With r²SCAN+rVV10, we obtain for 3L MoSe2/WSe2/WSe2 (bottom → top, AbA BaB AcA) (sites lettered from the bottom, anions in capitals, strained to a common lattice) (remark: not checked against measurements) an electron transfer upward from layer 1 to layer 2 of -1.15 ×10¹² cm⁻² and an electron transfer upward from layer 2 to layer 3 of 1.48 ×10¹² cm⁻².
With r²SCAN+rVV10, we obtain for a vertical heterostructure of bottom WS2 (AbA), middle MoS2 (BcB) and top WS2 (CaC) monolayers (sites lettered from the bottom, anions in capitals, strained to a common lattice) (remark: not checked against measurements) an electron transfer upward from layer 1 to layer 2 of 2.59 ×10¹² cm⁻² and an electron transfer upward from layer 2 to layer 3 of 0.77 ×10¹² cm⁻².